First-principles data

orthorhombic Au5CdAl2 [Immm] | r2SCAN meta-GGA | permittivity at 633 nm (ε1): -18 | permittivity at 633 nm (ε2): 14
orthorhombic Y3Ni3Al [Cmcm] | r2SCAN meta-GGA | permittivity at 633 nm (ε1): -3.2 | permittivity at 633 nm (ε2): 17
La2YIr9 [R-3m] | r2SCAN meta-GGA | permittivity at 633 nm (ε1): -6.0 | permittivity at 633 nm (ε2): 29
LaIrAs [I41md] | r2SCAN meta-GGA | permittivity at 633 nm (ε1): 5.9 | permittivity at 633 nm (ε2): 18
tetragonal VFeNiPt [I-4m2] | r2SCAN meta-GGA | permittivity at 633 nm (ε1): 5.6 | permittivity at 633 nm (ε2): 34
tetragonal Ti8CN4 [P-4m2] | r2SCAN meta-GGA | permittivity at 633 nm (ε1): -2.3 | permittivity at 633 nm (ε2): 19
orthorhombic Mg5Pd2 [Ibam] | r2SCAN meta-GGA | permittivity at 633 nm (ε1): -17 | permittivity at 633 nm (ε2): 7.0
tetragonal SrCa2AgN [P4/mmm] | r²SCAN+rVV10 | permittivity at 633 nm (ε1): 2.9 | permittivity at 633 nm (ε2): 3.4
Fe3PtN [Pm-3m] | r2SCAN meta-GGA | permittivity at 633 nm (ε1): 3.2 | permittivity at 633 nm (ε2): 19
rhombohedral Zr2SbS [R3m] | r2SCAN meta-GGA | permittivity at 633 nm (ε1): 3.6 | permittivity at 633 nm (ε2): 23
orthorhombic LaCu3In2 [Cmmm] | r2SCAN meta-GGA | permittivity at 633 nm (ε1): -8.6 | permittivity at 633 nm (ε2): 19
orthorhombic MgBi2 [Cmcm] | r²SCAN+rVV10 | permittivity at 633 nm (ε1): -16 | permittivity at 633 nm (ε2): 23
tetragonal Sr5GeSi2 [I4/mcm] | r2SCAN meta-GGA | permittivity at 633 nm (ε1): 14 | permittivity at 633 nm (ε2): 12
triclinic Zn2Ga4Al5 [P-1] | r2SCAN meta-GGA | permittivity at 633 nm (ε1): -53 | permittivity at 633 nm (ε2): 29
Ca2NiIr3As4 [P-4m2] | r2SCAN meta-GGA | permittivity at 633 nm (ε1): -3.8 | permittivity at 633 nm (ε2): 11
orthorhombic V12RhSi3 [Pmmm] | r2SCAN meta-GGA | permittivity at 633 nm (ε1): -5.7 | permittivity at 633 nm (ε2): 32
monoclinic Ag5AuTe6 [C2/m] | r²SCAN+rVV10 | permittivity at 633 nm (ε1): -8.1 | permittivity at 633 nm (ε2): 3.3
HfMnZn4 [F-43m] | r2SCAN meta-GGA | permittivity at 633 nm (ε1): -4.9 | permittivity at 633 nm (ε2): 19
hexagonal Mg3PdIn3Ge2 [P-62m] | r2SCAN meta-GGA | permittivity at 633 nm (ε1): -6.2 | permittivity at 633 nm (ε2): 36
orthorhombic TiRuSi [Ima2] | r2SCAN meta-GGA | permittivity at 633 nm (ε1): 13 | permittivity at 633 nm (ε2): 30
CaPtGe2 [Cmcm] | r2SCAN meta-GGA | permittivity at 633 nm (ε1): 0.38 | permittivity at 633 nm (ε2): 16
BaPtAl [P4/nmm] | r²SCAN+rVV10 | permittivity at 633 nm (ε1): -8.0 | permittivity at 633 nm (ε2): 17
rhombohedral Lu3Pd4 [R-3] | r2SCAN meta-GGA | permittivity at 633 nm (ε1): -5.4 | permittivity at 633 nm (ε2): 9.8
tetragonal MoPd4 [I4/m] | r2SCAN meta-GGA | permittivity at 633 nm (ε1): -2.8 | permittivity at 633 nm (ε2): 62